{"compound": "r-boron nitride", "method": "r2SCAN+rVV10", "barrier to sliding [meV/Å²]": 0.97, "barrier to sliding, at the harder gap if there are two [meV/Å²]": 0.97}
{"compound": "trigonal nickel gallium sulfide", "space_group": "P-3m1", "method": "r2SCAN+rVV10", "barrier to sliding [meV/Å²]": 1.50, "barrier to sliding, at the harder gap if there are two [meV/Å²]": 1.50}
{"compound": "β-vanadium pentoxide", "method": "r2SCAN+rVV10", "barrier to sliding [meV/Å²]": 14.11, "barrier to sliding, at the harder gap if there are two [meV/Å²]": 14.11}